According to r²SCAN+rVV10, the cubic VH<sub>2</sub>(111)/orthorhombic antiperovskite Ba<sub>3</sub>GeO(010) interface (remark: this method failed a lab check: work of separation) has an interfacial work of separation of 0.881 J/m^2. At the r²SCAN+rVV10 with HSE06 band edges level, cubic Cu<sub>3</sub>NbS<sub>4</sub>(110) with a fcc Ag(111) overlayer (remark: this method failed a lab check: a barrier's change between two metals on one substrate) shows an electron injection barrier of 1.15 eV and a hole injection barrier of 1.43 eV. According to r²SCAN+rVV10 with HSE06 band edges, cubic GaN(110) with a monoclinic TaSb<sub>2</sub>(001) overlayer (remark: this method failed a lab check: a barrier's change between two metals on one substrate) has an electron injection barrier of 0.576 eV and a hole injection barrier of 2.43 eV. According to r²SCAN+rVV10 with HSE06 band edges, monoclinic Ta<sub>2</sub>O<sub>5</sub>(100) with a fcc Al(100) overlayer, lattice match 2 (remark: this method failed a lab check: a barrier's change between two metals on one substrate) has an electron injection barrier of 0.340 eV and a hole injection barrier of 4.35 eV. According to r²SCAN+rVV10, the rhombohedral Pt<sub>3</sub>Te<sub>4</sub>(0001)/tetragonal Ba<sub>2</sub>Nb<sub>5</sub>O<sub>9</sub>(001) interface has an interfacial work of separation of 1.12 J/m^2, a shortest interatomic distance across the interface of 3.36 angstrom and a CPD of 2.84 eV. According to r²SCAN+rVV10 with HSE06 band edges, Fm-3m Rb2Te(110) on Cmcm AgCuS(010) has a valence band offset ΔE<sub>v</sub> (positive if lower in the substrate) of -0.599 eV and a conduction band offset ΔE<sub>c</sub> (positive if lower in the substrate) of 0.793 eV. According to r²SCAN+rVV10, Fm-3m HfN(100) on Pm-3m Ca3PN(110) (remark: this method failed a lab check: work of separation) has an interfacial work of separation of 0.902 J/m^2. At the r²SCAN+rVV10 with HSE06 band edges level, tetragonal CuGaSe<sub>2</sub>(110) with a cubic TiPtSn(110) overlayer shows a valence band offset ΔE<sub>v</sub> (positive if lower in the substrate) of 0.263 eV and a conduction band offset ΔE<sub>c</sub> (positive if lower in the substrate) of 0.105 eV.